Simulation summary

| crystal | symmetry | case | theory | remark | result |
|---|---|---|---|---|---|
| ordered KLiSe₀.₅Te₀.₅ | P4mm | - | AM05 | doubtful | hole mass (harmonic mean over directions) 0.703 m_e |
| ordered Sn₀.₅Ge₃.₅C | I4̄m2 | - | LDA | - | bulk modulus 91 GPa |
| Si₃Te₄ | R3̄m | - | r2SCAN+rVV10 | - | volume 25.6 Å³/atom |
| ZrTlS₂Cl | P2₁/m | - | HSE06 | - | density 4.793 g/cm³; mean distance to the nearest neighbour 2.645 Å; lattice constant a 8.520 Å; lattice constant b 3.734 Å; lattice constant c 8.901 Å; β of the conventional cell 104.7 ° |
| NbMg₃SbO₈ | R3m | - | PBEsol | - | volume 12.0 Å³/atom |
| GaIn₅P₅As | P3m1 | +2% (112̄0) biaxial strain | PBEsol0 | - | calculated band gap 1.23 eV |
| Ti2AlSiGe | Imm2 | - | PBEsol | - | lowest optical phonon at the zone centre (negative if imaginary) 106.5 cm⁻¹ |
| Ni₂Co₃Ru | P3m1 | - | r2SCAN+SOC | - | density of states within about 0.2 eV of the Fermi level 0.867 states/eV per atom; largest spin moment on one atom 1.911 μB; largest orbital moment on one atom, in size 0.082 μB |
| ZrGe₂C₃ | Imm2 | - | r2SCAN | - | volume 13.5 Å³/atom |
| Al2GeS | I-42d | - | PBEsol | - | formation energy -0.40 eV/atom |
| SnMgAs₂ | Pna2₁ | - | LDA | - | electron effective mass 0.06 m_e |
| AlCuRh₂ | P4/mmm | - | HSE06 | - | density of states within about 0.2 eV of the Fermi level 0.599 states/eV per atom; mean Fermi velocity 4.339 10⁵ m/s; shear modulus (Hill average) 86.88 GPa; Young's modulus (Hill average) 228.9 GPa; elastic constant C11 349.5 GPa; elastic constant C12 105.9 GPa |
| Al₅Ge | Cmmm | - | OFR2 | - | volume 16.2 Å³/atom |
| LaTaO4 | I41/a | - | r2SCAN+D3(BJ)-ATM | - | formation energy -3.53 eV/atom |
| Cu₅Mn | Cmmm | - | PBEsol | - | density of states within about 0.2 eV of the Fermi level 0.441 states/eV per atom; spin polarisation near the Fermi level -36.09 %; shear modulus (Hill average) 60.16 GPa; Young's modulus (Hill average) 159.9 GPa; largest spin moment on one atom 3.542 μB; Poisson's ratio (Hill average) 0.329 |
| InSe | P-1 | - | r2SCAN+D3(BJ) | - | volume 26.8 Å³/atom |